{"compound": "Ni7O8", "space_group": "No. 47", "method": "r2SCAN+U", "density [g/cm³]": 6.30, "energy above competing phases [meV/atom]": 39}
{"compound": "Ba3Fe2O7", "space_group": "No. 156", "method": "r2SCAN+U", "magnetic moment [μB per atom]": 0.00}
{"compound": "K2MgCl4", "space_group": "No. 139", "method": "HSE", "computed band gap [eV]": 6.38}
{"compound": "Mo2CF2", "space_group": "P-3m1", "method": "r2SCAN+rVV10", "formation energy [eV per atom]": -1.23}